DFT results

HSE06 predicts that monoclinic Ni2Ba6S7O (C2, monoclinic) has a calculated band-gap energy of 1.76 eV.
PBEsol predicts that orthorhombic Ta4Ti3ZrGe4 (Amm2, orthorhombic) has a calculated band-gap energy of 0.00 eV.
HSEsol predicts that rhombohedral GaIn4AsSb4 (R3m, rhombohedral) has a calculated band-gap energy of 0.00 eV.
HSEsol gives rhombohedral AlGa2Pd4Ca (R-3m, rhombohedral) a calculated band-gap energy of 0.00 eV.
HSE06 predicts that a (100)-oriented surface of orthorhombic GaY2Si2 (Immm, orthorhombic) (film 8.0 angstroms in thickness) has a calculated band-gap energy of 0.00 eV.
HSE03 predicts that a (001)-oriented surface of monoclinic Sc2YTe4 (C2/m, monoclinic) (film 19.2 angstroms in thickness) has a calculated band-gap energy of 0.00 eV.
HSE06 gives a (100)-oriented surface of orthorhombic Ga2BAs2Sb (Imm2, orthorhombic) (film 9.7 angstroms in thickness) a calculated band-gap energy of 1.40 eV.
r2SCAN-L predicts that rhombohedral AgAuMgBa (R3m, rhombohedral) has a calculated band-gap energy of 0.00 eV.
r²SCAN gives Co4Cu5 (I4/mmm) a calculated band-gap energy of 0.00 eV.
LAK predicts that monoclinic titanium orthosilicate (P2_1/c, monoclinic) has a calculated band-gap energy of 2.13 eV.
r²SCAN predicts that a (010)-oriented surface of monoclinic RhFeS4 (P2_1/c, monoclinic) (film 5.5 angstroms in thickness) has a calculated band-gap energy of 0.00 eV.
HISS predicts that orthorhombic ZnMgTe2 (Pna2_1, orthorhombic) has a calculated band-gap energy of 3.13 eV.
HSE06 gives tetragonal Bi7Hf4Sb (I-42m, tetragonal) a calculated band-gap energy of 0.00 eV.
PBEsol gives a (100)-oriented surface of tetragonal Ta2HfGe2 (P4/mbm, tetragonal) (film 10.4 angstroms in thickness) a calculated band-gap energy of 0.00 eV.
HSE06 gives orthorhombic Ti3SiC (Pnma, orthorhombic) a calculated band-gap energy of 0.00 eV.
HSE06 gives a (100)-oriented surface of orthorhombic FeTaSi (Pnma, orthorhombic) (film 6.1 angstroms in thickness) a calculated band-gap energy of 0.00 eV.